ZrSi₅N₈ (R-3m)
functional: GFN1-xTB (tight binding)
remark: without LO-TO splitting
maximum zone-center phonon frequency (no LO-TO splitting): 757 cm⁻¹

Hf2SiGe (Pmmm)
functional: MACE-MPA-0 (machine-learned potential)
remark: without LO-TO splitting
maximum zone-center phonon frequency (no LO-TO splitting): 293 cm⁻¹

NiCuAl₂ (P4/mmm), (110) in-plane biaxial strain of -4.5%
functional: MACE-MPA-0 (machine-learned potential)
remark: without LO-TO splitting
maximum zone-center phonon frequency (no LO-TO splitting): 401 cm⁻¹

Cs₂Rb₂Cl₃Br (P4mm), biaxially strained by +1.6% in the (100) plane, cell otherwise fixed
functional: DFT-PBE
remark: without LO-TO splitting
maximum zone-center phonon frequency (no LO-TO splitting): 123 cm⁻¹

ScZnAlO₄ (R3m)
functional: DFT-PBEsol
remark: without LO-TO splitting
maximum zone-center phonon frequency (no LO-TO splitting): 777 cm⁻¹

ordered Zr₀.₅Ti₀.₅Cu (P4mm)
functional: EAM (force field)
remark: without LO-TO splitting
maximum zone-center phonon frequency (no LO-TO splitting): 280 cm⁻¹

NaSrHg₂ (Fm-3m)
functional: PET-OMAD-S (machine-learned potential)
remark: without LO-TO splitting
maximum zone-center phonon frequency (no LO-TO splitting): 148 cm⁻¹

SnPb3Ge4 (P-43m)
functional: MACE-MPA-0 (machine-learned potential)
remark: without LO-TO splitting
maximum zone-center phonon frequency (no LO-TO splitting): 164 cm⁻¹

CaZnSn₂O₆ (R3)
functional: rigid-ion Morse (force field)
remark: without LO-TO splitting
maximum zone-center phonon frequency (no LO-TO splitting): 744 cm⁻¹

AlB2-type MgB2 (P6/mmm)
functional: DFT-PBEsol
remark: without LO-TO splitting
maximum zone-center phonon frequency (no LO-TO splitting): 692 cm⁻¹

SrHgBi (P6₃/mmc)
functional: PET-OMAD-S (machine-learned potential)
remark: without LO-TO splitting
maximum zone-center phonon frequency (no LO-TO splitting): 109 cm⁻¹

LaCuAsCl (R3m)
functional: PET-MAD-S 1.6 (machine-learned potential)
remark: without LO-TO splitting
maximum zone-center phonon frequency (no LO-TO splitting): 318 cm⁻¹